Computed values

BaCuAs2 (Cmcm) (-0.5% biaxial strain in the (001) plane) was studied in hybrid DFT (HSE06), where its density of states within about 0.2 eV of the Fermi level equals 0.225 states/eV per atom.
Within hybrid DFT (HSE06), ZrZn2Ga (P4/mmm) is found to have a density of states within about 0.2 eV of the Fermi level of 0.255 states/eV per atom and a mean Fermi velocity of 7.670 10⁵ m/s.
HfFeCoGa (F-43m) was studied in AM05, where its density of states within about 0.2 eV of the Fermi level equals 0.211 states/eV per atom and its mean Fermi velocity equals 2.402 10⁵ m/s.
Within r2SCAN+rVV10, CoCu2Sn2 (P-6m2) is found to have a density of states within about 0.2 eV of the Fermi level of 0.352 states/eV per atom.
Within hybrid DFT (HSE06), Ti2FeH2 (I4/mmm) is found to have a density of states within about 0.2 eV of the Fermi level of 0.149 states/eV per atom.
TaIrRhIn (I-4m2) (on the lattice of ZrIrRhIn) was studied in DFT (PBEsol), where its density of states within about 0.2 eV of the Fermi level equals 0.860 states/eV per atom, its mean Fermi velocity equals 2.361 10⁵ m/s, its Drude plasma energy (mean over directions) equals 3.022 eV, its Drude plasma energy (along c) equals 3.931 eV, its resistivity times mean free path, ρλ (mean over directions) equals 17.28 10⁻¹⁶ Ω m² and its resistivity times mean free path, ρλ (in the basal plane) equals 22.23 10⁻¹⁶ Ω m².
Within DFT (r2SCAN), Cs2NaCdF6 (Fm-3m) (at 4 GPa) (remark: doubtful: the average over energy may be far from the value at the Fermi level itself, and can even change the other way) is found to have a density of states within about 0.2 eV of the Fermi level of 0.842 states/eV per atom.
Hf2InN (R3m) was studied in hybrid DFT (HSE06), where its density of states within about 0.2 eV of the Fermi level equals 0.283 states/eV per atom and its mean Fermi velocity equals 6.084 10⁵ m/s.
Within DFT (r2SCAN), Au3Ag2 (C2/m) (at 8 GPa) is found to have a density of states within about 0.2 eV of the Fermi level of 0.242 states/eV per atom.
Within DFT (PBEsol), GaAl3 (Cmmm) is found to have a density of states within about 0.2 eV of the Fermi level of 0.387 states/eV per atom, a Drude plasma energy (mean over directions) of 11.99 eV and a resistivity times mean free path, ρλ (mean over directions) of 5.253 10⁻¹⁶ Ω m².
Within r2SCAN+rVV10+SOC, Sn2AsI (R-3m) is found to have a density of states within about 0.2 eV of the Fermi level of 0.101 states/eV per atom.
Within hybrid DFT (HSE06), HfTiVN3 (P3m1) (+1.6% biaxial strain in the (0001) plane, other dimensions held) is found to have a density of states within about 0.2 eV of the Fermi level of 0.374 states/eV per atom, an energy relative to the unstrained cell of 9.850 meV/atom and a mean in-plane stress, positive in tension of 9.470 GPa.
Ag4Al3 (Immm) (-1% biaxial strain in the (001) plane) was studied in DFT (PBEsol), where its density of states within about 0.2 eV of the Fermi level equals 0.253 states/eV per atom, its energy relative to the unstrained cell equals 1.338 meV/atom and its mean in-plane stress, positive in tension equals -1.507 GPa.
BaAuAs (P-6m2) was studied in rSCAN, where its density of states within about 0.2 eV of the Fermi level equals 0.100 states/eV per atom.
W2GaC (P6_3/mmc) was studied in hybrid DFT (HSE06), where its density of states within about 0.2 eV of the Fermi level equals 0.422 states/eV per atom, its shear modulus (Hill average) equals 108.5 GPa, its Young's modulus (Hill average) equals 281.7 GPa, its elastic constant C11 equals 348.0 GPa, its elastic constant C12 equals 122.0 GPa and its elastic constant C13 equals 204.5 GPa.
Within LDA (VWN)+SOC, Zr4PdLi (P4/mmm) is found to have a density of states within about 0.2 eV of the Fermi level of 0.589 states/eV per atom.